DFT results

According to BLYP, BaSc2O2 (I4/mmm) has an electronic DOS in a window of about ±0.2 eV centered on the Fermi energy of 0.491 states/eV per atom, a G_VRH of 19.48 GPa, a Hill-averaged Young's modulus of 50.14 GPa, a single-crystal elastic constant C11 of 95.39 GPa, a single-crystal elastic constant C12 of 18.66 GPa and a single-crystal elastic constant C13 of 24.41 GPa.